First-principles data

1. LiCoP2O7 (space group P21/c): r2SCAN+U V/N 11.3 Å3/atom